LAK on r²SCAN geometries predicts that a Zn atom (bonded to 4 O; 3.81 Å from the defect) at an O vacancy (charge +2; the missing O was bonded to 2 Ga and 1 Zn; nearest metals Zn at 2.0 Å, Ga at 2.2 Å, Ga at 2.9 Å, Zn at 3.3 Å and Ga at 3.5 Å) in amorphous Ga-Zn-O with Ga:Zn = 1:1 (remark: such values missed their lab check; a learned potential made the glass; the sign means little, as η is near 1) has an electric quadrupole interaction constant C_Q(⁶⁷Zn) of 22.2 MHz.